First-principles data

At the PBEsol+D3 level, La₃SiI₅ (No. 2) (remark: doubtful: it includes the strain energy of another functional's geometry) shows a formation energy per atom of -1.5 eV per atom.

According to PBE+D3(BJ), a freestanding sheet of InGaSSe (No. 160) (thickness 1 layer) has a formation energy per atom of -0.5 eV per atom.

According to PET-OMAD-S (machine-learned potential), NaAg₂SbS₄ (No. 121) has a formation energy per atom of -0.3 eV per atom.

According to PW91, GeSn₃Si₂N₈ (No. 6) (remark: doubtful: it includes the strain energy of another functional's geometry) has a formation energy per atom of -0.1 eV per atom.

According to r2SCAN, AgAuIn₂O₄ (No. 187) (remark: doubtful: it includes the strain energy of another functional's geometry) has a formation energy per atom of -1.2 eV per atom.

At the PBE+D3(BJ) level, a freestanding sheet of TiSnS₄ (No. 10) (thickness 1 layer) shows a formation energy per atom of -0.8 eV per atom.

According to PET-OMat-S (machine-learned potential), Ni₈Al₄BiSb₃ (No. 8) has a formation energy per atom of -0.3 eV per atom.

At the PBE+D3(BJ) level, Pb₃SnI₈ (No. 10) shows a formation energy per atom of -0.9 eV per atom.